First-principles data

KMoSbO5 (P2_1/c) by DFT-r2SCAN => VB1–VB2 splitting 0.00 eV